Calculations on Ca2 O6 Re1 Sc1 in Fm-3m with DFT (PBEsol) (remark: doubtful) yield a spin polarisation near the Fermi level of 11.93 % and a largest spin moment on one atom of 0.379 μB.
Calculations on Cu1 Ni2 Pt1 in P3m1 with rSCAN yield a calculated band gap of 0.00 eV.
With DFT (PBEsol), we obtain for Mg3Zn3S2Se4 in P-4m2 (1 + 1 superlattice) a hole mass (harmonic mean over directions) of 0.438 m_e.
With DFT (PBE), we obtain for Ag2 Al1 Sc1 in Fm-3m a calculated band gap of 0.00 eV.
Calculations on a two-dimensional crystal of Ge1 I2 La1 Lu1 (two layers, parallel, I over I) with hybrid DFT (HSE06) (remark: doubtful: the run may have ended in a false, metastable or unconverged electronic or spin state) yield an electron affinity of 4.03 eV.
Calculations on Co3 Fe1 Mo1 Pt3 in P-4m2 (1 + 1 superlattice) with SevenNet-l3i5 (machine-learned potential) yield a formation energy of -0.14 eV per atom.
With DFT (PBE), we obtain for Co1 Cu1 Ge1 Mn2 Sn1 in P3m1 (2 + 2 superlattice) a formation energy of 0.02 eV per atom.
With DFT (PBEsol), we obtain for As1 In4 P1 Sb2 in Pc (2 + 2 superlattice) a formation energy of -0.10 eV per atom.
Calculations on ordered Cs0.5Rb0.5O in Pmmn (1 + 1 superlattice) with PBE+D3(BJ) (remark: doubtful: it includes the strain energy of another functional's geometry) yield a formation energy of -1.08 eV per atom.
With DFT (PBEsol), we obtain for Bi2AlRuO6 in R3 (1 + 1 superlattice) a largest spin moment on one atom of 0.660 μB.
Calculations on B2 Co1 Ni1 in Amm2 with SevenNet-l3i5 (machine-learned potential) yield a shear modulus (Hill average) of 91.83 GPa, a Young's modulus (Hill average) of 248.9 GPa and a highest zone-centre vibration of the computed cell of 691.6 cm⁻¹.
Calculations on Bi1 K2 La2 Sb1 in Imm2 (1 + 1 superlattice) with LAK yield a density of states within about 0.4 eV of the Fermi level of 0.494 states/eV per atom.
With DFT (PBEsol), we obtain for Fe4 Ni2 Pd1 Pt1 in P4/mmm (1 + 1 superlattice) a density of states within about 0.4 eV of the Fermi level of 0.754 states/eV per atom, a spin polarisation near the Fermi level of -37.38 % and a largest spin moment on one atom of 2.799 μB.
Calculations on a two-dimensional crystal of Bi2 Se3 with hybrid DFT (HSE06) yield a calculated smallest direct gap of 1.801 eV.
Calculations on a two-dimensional crystal of Br1 Ge1 I1 with DFT (PBE) (remark: doubtful) yield an electron affinity of 4.06 eV.
With SevenNet-0 (machine-learned potential), we obtain for ordered SnS0.5Se0.5 in R-3m a volume of 26.4 Å³ per atom.
With DFT (LDA), we obtain for a two-dimensional crystal of Nb1 S2 a density of states within about 0.2 eV of the Fermi level of 0.855 states/eV per atom.
Calculations on Mo1 Se1 Te1 in P-6m2 with DFT (r2SCAN) yield a calculated band gap of 0.67 eV.
With MACE-MPA-0 (machine-learned potential), we obtain for C1 Hf1 Mo2 N3 Ti1 in P3m1 (1 + 1 superlattice) a formation energy of -0.69 eV per atom.
Calculations on ordered Zr0.5Ti0.5N in P-3m1 (2 + 2 superlattice) with DFT (LDA) yield a density of states within about 0.4 eV of the Fermi level of 0.353 states/eV per atom.
Calculations on layered perovskite Li2SrTa2O7 in I4/mmm with DFT (PBEsol) yield a hole mass (harmonic mean over directions) of 1.520 m_e.
Calculations on Cu2 O1 Se1 in C2 with MACE-MPA-0 (machine-learned potential) (remark: doubtful) yield a volume of 15.4 Å³ per atom.
Calculations on Al1 Ga1 In2 P4 in P-4m2 (1 + 1 superlattice) with HSE06@PBE yield a calculated band gap of 2.18 eV. Experiment gives Al0.25Ga0.25In0.5P (alloy, F-43m) a band gap of 2.25 eV (disordered alloy, at direct-indirect crossover composition).
With DFT (PBE), we obtain for Hf1 N2 Ti2 Zr1 in Pm (1 + 1 superlattice) a density of states within about 0.4 eV of the Fermi level of 0.520 states/eV per atom.